r²SCAN gives a BaNiF4(010) slab (space group Cmc21) (d_slab = 14.4 Å) an electron affinity χ of 4.1 eV.